Crystal	Space group	System	Functional	Remark	Result
aqueous cleavage of the Si-P bond of Si(OH)3-PH2 (a cluster model of phosphorus-doped silicon) by HF	-	3 further explicit waters, etchant at 1 mol/L, associative path	r²SCAN-D4/SMD//B3LYP-D4	this method missed its lab check	activation free energy at 25 °C (largest rise from the reactants or any earlier minimum) 54.9 kJ/mol; base-10 logarithm of the per-bond Eyring rate in s⁻¹ at 25 °C and an etchant concentration of 1 mol L⁻¹ 3.2
bcc Mo(110) / Nb-terminated A15 Nb3Al(001) junction	-	listed from the bottom up, matched at 12:3 surface cells, strained by up to 2.6%, close-packed rows parallel	DFT (r2SCAN)	an idealized interface; the two crystals' first layers interlock	d_int between the lower Mo and the upper Nb3Al 0.39 Å
adsorbate-free Ru(0001)	-	C atom (bonded to H and 2 C; one of 2 alike) of intact adsorbed PhSH, coverage 0.99 per nm²	r²SCAN ΔSCF on r²SCAN+rVV10 geometries	not checked against measurements; at best metastable, as a reacted form is lower	core-level C 1s binding-energy shift (relative to C bonded to H and 2 C in gaseous PhSH, a mean over 2 such atoms, after adding the adsorbate-free surface's work function) -0.58 eV; initial-state part of the C 1s shift (relative to C bonded to H and 2 C in gaseous PhSH, a mean over 2 such atoms, after adding the adsorbate-free surface's work function) 2.27 eV; final-state (screening) part of the C 1s shift (relative to C bonded to H and 2 C in gaseous PhSH, a mean over 2 such atoms, after adding the adsorbate-free surface's work function) -2.85 eV
amorphous indium gallium zinc oxide with an atomic ratio of In:Ga:Zn = 3:1:1	-	O atom (bonded to 3 In; 2.98 Å from the defect) at an O vacancy holding two H (charge +2; as one H on metal and a hydroxyl; the missing O was bonded to 4 In; nearest metals In at 2.1 Å, In at 2.5 Å, In at 2.6 Å, In at 3.1 Å and In at 3.7 Å)	DFT (r2SCAN)	not checked against measurements; a learned potential made the glass; without the cell's charged background, about 0.2 eV higher per unit of positive charge; with the core hole its sign may differ	initial-state chemical shift of the O 1s binding energy from its mean in the defect-free film 0.00 eV; initial-state O 1s core-level binding energy shift relative to the same atom in the defect-free structure 0.06 eV
HCl-induced splitting of GeH(SiH3)2-OH (SiGe model cluster) at its Ge–O bond under aqueous conditions	-	3 further explicit waters, etchant at 1 mol/L, its parts already together, associative path	r²SCAN-D4/SMD//B3LYP-D4	this method missed its lab check	ΔG(separated reactants → reactant complex) at 25 °C 11.8 kJ/mol; Gibbs activation energy ΔG‡ of TS1 measured from the separate reactants (2 H transfers with formation of the Ge-Cl bond, 25 °C) 17.6 kJ/mol; Gibbs free energy change for forming the intermediate adduct from the separated reactants at 25 °C -4.1 kJ/mol; product-complex free energy at 25 °C, referenced to the free reactants -4.6 kJ/mol
amorphous In-Ga-Zn oxide (In:Ga:Zn = 2:1:1)	-	O atom (neighbours Zn at 2.03 Å (which has 5 O), In at 2.08 Å (6 O), Zn at 2.08 Å (4 O), In at 2.10 Å (4 O); 3.17 Å from the defect) at an O vacancy holding one H (charge -1; as H on metal; the missing O was bonded to 1 In, 1 Ga and 1 Zn; nearest metals Ga at 1.5 Å, In at 1.9 Å, Zn at 2.4 Å, Ga at 3.4 Å and Ga at 3.6 Å)	HSE06 ΔSCF on r²SCAN geometries	not checked against measurements; a learned potential made the glass; it may ionize in a larger cell; metals trap two of the electrons, and in HSE06 such forms are almost never as stable as charge +1; without the cell's charged background, about 0.2 eV higher per unit of positive charge	EB(O 1s) − ⟨EB(O 1s, defect-free film)⟩ 0.19 eV
4H-SiC	P63mc	Os on Si's site, 4H polytype, charge -1, spin 1/2, on the hexagonal site of Si, about Cs symmetry, nucleus: Os with 4 C at 2.00 to 2.06 Å, part of the defect and with the most spin	DD-PBE0 on HSE06 geometries	-	site spin magnetisation (Voronoi-cell integration) 0.348 electrons
Pt	Fm-3m	free-standing 1.13 nm thick (111) film, 5 atomic layers, with 7.5 O atoms/nm² adsorbed in an ordered layer on the top face, 300 K, current along [1-21]	RPBE on rescaled PBEsol geometries	not checked against measurements	width-normalized ballistic conductance at ΔEF = -0.2 eV 19.5 G₀/nm; width-normalized ballistic conductance at ΔEF = -0.1 eV 19.0 G₀/nm; width-normalized ballistic conductance at ΔEF = +0.1 eV 15.4 G₀/nm; width-normalized ballistic conductance at ΔEF = +0.2 eV 14.3 G₀/nm
single O vacancy near where Al2O3 meets the In-terminated (001) face of InP	-	5.8 Å into the amorphous Al2O3 from interface 1, the upper cation-terminated (001) face of InP against Al2O3, at a site bonded to 3 Al	hybrid DFT (HSE06)	one site in one model; a nearby site is lower; a lower state of another sort isn't counted; not converged with the cell's size; a lower structure may be missing; this method missed its lab check	effective U for charge state +1 -0.58 eV
a-InGaZnO4 dosed with 7.7 HF per nm², starting from the bare surface	-	recoil ejection of H2O from the surface, kick along the outward normal to the group H2O as a whole, which has 1 O-Zn bond to the surface and whose O lies 0.65 Å below the highest atom, 1.16 nm² cell at 0 K, one trajectory after a recoil of 1.765 eV	r²SCAN molecular dynamics	may be off, as the trajectory didn't conserve energy well; a learned potential made the glass	perpendicular kinetic energy E⊥ of H2O at 133.3 fs 0.36 eV; perpendicular kinetic energy E⊥ of H2O at 158.8 fs 0.33 eV
polar Pca2₁ Hf0.5Zr0.5O2 containing Be on 3.12% of cation sites together with compensating O-site vacancies on 1.56% of O sites	-	(111) film at +2% biaxial strain, one quasi-random Zr16Hf15BeO63 cell, uniform polarization reversal through the tetragonal structure	r²SCAN+rVV10	-	mean displacement of the anion sublattice relative to the cation sublattice 0.437 Å; path-averaged dynamical charge of the anion -1.96 e
clean NiSi(010) (Pnma setting, b the shortest axis)	-	O atom (bonded to C and Al, and to Si of the surface) of intact adsorbed AlMe2(OiPr), coverage 0.44 per nm²	RPBE ΔSCF on r²SCAN+rVV10 geometries	not checked against measurements; the thin slab distorts; the surface is metastable, as it has a lower form; at best metastable, as a reacted form is lower	core-level O 1s binding-energy shift (relative to O bonded to C and Al in gaseous AlMe2(OiPr), after adding the adsorbate-free surface's work function) 0.37 eV